First-principles data

B1WC predicts that Ca3AgAu2PSb2 in Amm2 (remark: doubtful: it includes the strain energy of another functional's geometry) has a ΔE_mix vs. P-62m Ca3Ag3PSb2 and P-62m Ca3Au3PSb2 of -1.965 meV/atom.